Calculated properties

We ran rev-vdW-DF2 on Cd substituting for Al in LuAl3 (P63/mmc) (1 in 18) and found that its density of states within about 0.4 eV of the Fermi energy is 0.369 states/eV per atom.
When a neutral Si-on-Rh antisite in ThRhSi3 (I4mm) (25-atom cell) is calculated with r²SCAN+SOC, the density of states within about 0.4 eV of the Fermi energy is 0.424 states/eV per atom.
We ran DFT (PBE) on a neutral C interstitial in LiMnAs (P4/nmm) (24-atom cell) and found that its density of states within about 0.4 eV of the Fermi energy is 0.242 states/eV per atom, its net spin magnetic moment per cell is 0.000 μB and its largest single-site spin moment (m_max) is 3.723 μB.
When CoNi3Si8 (Pm-3m) is calculated with SCAN, the density of states within about 0.4 eV of the Fermi energy is 0.186 states/eV per atom.
We ran vdW-DF-cx on SrPd3O4 (Pm-3n) and found that its density of states within about 0.4 eV of the Fermi energy is 0.227 states/eV per atom.
When In2NP (P3m1) is calculated with DFT (PBEsol), the density of states within about 0.4 eV of the Fermi energy is 0.118 states/eV per atom.
We ran GFN1-xTB (tight binding) on Ge3Si7C2 (Cm) and found that its density of states within about 0.4 eV of the Fermi energy is 0.117 states/eV per atom, its arithmetic mean of the Voigt and Reuss shear moduli is 51.08 GPa, its modulus of elasticity (Hill average) is 131.1 GPa, its ν (Hill average) is 0.283, its empirically estimated Vickers hardness is 7.713 GPa and its isotropic aggregate VP is 7.149 km s⁻¹.
When the neutral v_V defect in VPtSi (F-43m) (24-atom cell) is calculated with DFT (PBEsol), the density of states within about 0.4 eV of the Fermi energy is 0.699 states/eV per atom, the spin polarization around the Fermi energy is 44.44 %, the net spin magnetic moment per cell is 2.766 μB and the largest single-site spin moment (m_max) is 0.473 μB.
We ran DFT (PBE) on the Li_Au defect in W2AuAl5 (P4/mmm) (1 in 4) and found that its density of states within about 0.4 eV of the Fermi energy is 0.251 states/eV per atom.
When RbZnH3 (Pm-3m) is calculated with DFT (PBE), the density of states within about 0.4 eV of the Fermi energy is 0.063 states/eV per atom.
When GaAlNP (Pmm2) is calculated with DFT (PBE) (remark: doubtful), the density of states within about 0.4 eV of the Fermi energy is 0.052 states/eV per atom.
When LiSr2Ge3 (Pnnm) is calculated with DFT (PBEsol), the density of states within about 0.4 eV of the Fermi energy is 0.252 states/eV per atom.